Computed values

With r²SCAN, we obtain for Cr impurity at the Σ5 (210)[001] symmetric tilt grain boundary in face-centered cubic Rh (A = 0.81 nm² per solute) (remark: not checked against measurements; the host has moments that may be an artifact) a ΔE_seg,FS from substitutional bulk Rh, minimum-energy site on either fracture surface, negative if bound of -0.20 eV.